Sr4TiRuO8 in Cmmm | BEEF-vdW | net magnetic moment: 0.14 μB/atom
CaIn5O8 in F-43m | MS0 | density of states within about 0.4 eV of the Fermi level: 0.100 states/eV per atom
Na2GeHfSe4 in P2/m | revTPSS | computed widest gap near the Fermi level: 0.401 eV | computed gap between filled and empty levels: 0.401 eV
KH<sub>4</sub>F<sub>5</sub> in I4<sub>1</sub>/a, Se<sub>F</sub> defect (3-fold site), 1-in-20 replacement | HSE06 hybrid DFT (remark: doubtful: the result may have an error that comes from the set-up or the analysis) | largest spin moment on one atom: 0.142 μB
PbNiSr<sub>3</sub>O<sub>6</sub> in R-3c, Se<sub>O</sub> defect, 1-in-24 replacement | HSE06 hybrid DFT | lattice constant a: 9.837 Å | lattice constant c: 11.47 Å | mean distance from the doped site to its 2 nearest neighbours: 2.506 Å | change in volume per atom: 3.986 %
CrMo<sub>4</sub>Ta<sub>3</sub> in P4/mmm, (110) face, 4.5 Å thick | r2SCAN meta-GGA | computed band gap: 0.00 eV
CuLa<sub>2</sub>Si in R3m, Va<sub>Si</sub><sup>×</sup> defect, periodic cell with 32 atoms | DFT (PBEsol) | density of states within about 0.4 eV of the Fermi level: 0.772 states/eV per atom
AcOH in R-3m, (10-10) surface, 4.8 Å film | DFT (PBEsol) | surface energy: 1.10 J/m2
W<sub>3</sub>NbS<sub>3</sub>Se<sub>5</sub> in P3m1, Nb<sub>W</sub><sup>×</sup> defect (site 3 of 3), periodic cell with 36 atoms | MS-PBEl | density of states within about 0.4 eV of the Fermi level: 0.345 states/eV per atom
AlIn<sub>2</sub>MgSr in I-4m2, Sr<sub>In</sub><sup>×</sup> defect, periodic cell with 25 atoms | r2SCAN+SOC | density of states within about 0.4 eV of the Fermi level: 0.318 states/eV per atom
Co4Ni8Cu in C2/m, (100) surface, 3.9 Å film | r2SCAN meta-GGA | net magnetic moment: 1.12 μB/atom
Ga<sub>2</sub>InSb<sub>3</sub> in Cmc2<sub>1</sub>, (010) face, 11.4 Å thick | r2SCAN+D4+SOC | electron affinity: 4.14 eV
Nb<sub>6</sub>TiHf in Cmmm | SCAN+rVV10 | density of states within about 0.4 eV of the Fermi level: 1.488 states/eV per atom
Y<sub>4</sub>SeS<sub>2</sub> in R-3m | PET-OMAD-S (machine-learned potential) | shear modulus (Hill average): 38.45 GPa | Young's modulus (Hill average): 98.22 GPa | elastic constant C11: 124.7 GPa | elastic constant C12: 29.71 GPa | elastic constant C13: 58.99 GPa | elastic constant C33: 120.4 GPa
HfLa<sub>2</sub>MgO<sub>6</sub> in R-3, (11-20) face, 8.6 Å thick | HISS | electron affinity: 1.53 eV
SnCuZr in Pnma, (010) face, 8.6 Å thick | OFR2 (remark: doubtful: it includes the strain energy of another functional's geometry) | surface energy: 1.56 J/m2
PdMnTe<sub>2</sub> in R3m | DFT-LDA | density of states within about 0.4 eV of the Fermi level: 0.529 states/eV per atom | spin polarisation near the Fermi level: 23.59 % | largest spin moment on one atom: 3.764 μB
Zn<sub>5</sub>RhY<sub>6</sub> in C2/m | r2SCAN meta-GGA | lattice constant a: 5.000 Å | lattice constant b: 14.99 Å | lattice constant c: 7.069 Å
LaIr3Ni2 in P6/mmm, Co substituting for Ni, 1 in 12 | r2SCAN+rVV10 | substitution energy: 0.54 eV
RbCuC2 in P42/mmc, B substituting for C, 1 in 16 | DFT (PBEsol) (remark: doubtful) | computed widest gap near the Fermi level: 1.431 eV | computed gap between filled and empty levels: 0.000 eV
SnGe2Si2 in C2/m, (100) surface, 10.1 Å film, hydrogen-capped | r2SCAN meta-GGA | electron affinity: 3.71 eV
Ge<sub>2</sub>SeTe in R3m, two-dimensional structure, 3-layer-thick film | rev-vdW-DF2 (remark: doubtful) | work function: 3.80 eV
InBSb<sub>2</sub> in P3m1 | MACE-MPA-0 (machine-learned potential) | elastic constant C44: 20.74 GPa | Poisson's ratio (Hill average): 0.328 | Vickers hardness (empirical estimate): 2.716 GPa | longitudinal speed of sound in a polycrystal: 3.475 km/s | transverse speed of sound in a polycrystal: 1.756 km/s | elastic Debye temperature: 197.2 K
Ta5Te2 in I4/mmm | r2SCAN+D3(BJ) | computed band gap: 0.00 eV
NbScSi in P4/nmm, (100) face, 3.8 Å thick | HSE06 hybrid DFT | work function: 3.40 eV
TiHf<sub>3</sub>Pb<sub>4</sub>O<sub>12</sub> in Pm, Al<sub>Pb</sub> defect (site 2 of 3), x_Al = 12.5% | DD-PBE0 | computed widest gap near the Fermi level: 2.318 eV | computed gap between filled and empty levels: 1.682 eV | net spin moment of the cell: 1 μB | largest spin moment on one atom: 0.715 μB
B2 AlPd | AM05 | density of states within about 0.4 eV of the Fermi level: 0.340 states/eV per atom
PtRhMo<sub>2</sub> in P4/mmm, Pt<sub>Mo</sub><sup>×</sup> defect, periodic cell with 32 atoms | HSE06 hybrid DFT | density of states within about 0.4 eV of the Fermi level: 0.540 states/eV per atom
pavonite (Bi<sub>3</sub>AgS<sub>5</sub>), Cd<sub>Bi</sub> defect (site 1 of 3), 1-in-18 replacement | HSE06 hybrid DFT (remark: doubtful: a missing or small moment may come from starting with too little spin, or none) | computed gap between filled and empty levels: 0.000 eV
UCu2P2O10 in C2/m, neutral H interstitial, 30-atom cell | rVV10+U (remark: doubtful) | net spin moment of the cell: 0.029 μB | largest spin moment on one atom: 0.541 μB
GaSO3H in P-1 | HSE06 hybrid DFT | mean electron effective mass: 1.00 m_e
GaAl3PSb3 in R3m | N12 | density of states within about 0.4 eV of the Fermi level: 0.058 states/eV per atom